Calculated properties

According to HSE, V(Pb)^{0} (site 1 of 2) in Mg2Pb2SnS5 [R3m, rhombohedral] (pure-element reservoirs, 30-atom supercell) has a formation enthalpy of 0.6 eV. According to r2SCAN+D3(BJ), V(S)^{0} (site 2 of 8) in Hf5S8Se2 [P3m1, trigonal] (pure-element reservoirs, 45-atom supercell) has a formation enthalpy of 4.6 eV.